Simulation summary

[B3LYP-D4/C-PCM with no outer waters] [Ni(C2H4O7P2)(H2O)4]²⁻ anion in water, octahedral, triplet, ligand bound by 2 phosphoryl O, protonated at alcohol O; ligand, in any protonation state: 1-hydroxyethane-1,1-diphosphonate: bond length from Ni to the ligand's phosphoryl O = 2.040 Å, shortest Ni–O(water) distance = 2.115 Å, longest Ni–OH2 bond length = 2.136 Å